Simulation summary

Within MACE-MPA-0 (machine-learned potential), CdSnN2 in R3m is found to have an average volume per atom of 16.3 Å³/atom.
Within PET-MAD-S 1.6 (machine-learned potential), CoNiSi4 in P4/mmm (+1.5% strain applied along the [001] axis) is found to have an average volume per atom of 12.7 Å³/atom.
Within PBEsol, Ni2Zn2PAs in P4mm is found to have an average volume per atom of 13.1 Å³/atom.
Within SevenNet-0 (machine-learned potential), MnCoPtNi in Pmm2 (+1% biaxial strain in the (100) plane) is found to have an average volume per atom of 12.4 Å³/atom.